Computed values

According to transition-state theory on ωB97M-V//r2SCAN+rVV10, the reaction O-H* + Ru(EtCp)2 → O-Ru(EtCp)* + EtCpH (Ru(EtCp)2 = bis(ethylcyclopentadienyl)ruthenium) at a full inhibitor layer of trimethoxy(propyl)silane (bound by Si(nPr)(OMe)3 + H* → SiC5H13O2* + CH4O; 2.8 per nm²), less one molecule per cell, on amorphous SiO₂ with 4.1 OH/nm² (1.45 nm² slab cell, gas phase at 10 Pa) (remark: not checked against measurements; one patch of a glass that a learned potential made; the slab has a lower form; with estimated vibrations) has a log10 of the net rate per site in s⁻¹ at 150 °C, ignoring competing reactions of -24.2, a log10 of the net rate per site in s⁻¹ at 250 °C, ignoring competing reactions of -20.3 and a log10 of the net rate per site in s⁻¹ at 350 °C, ignoring competing reactions of -17.5.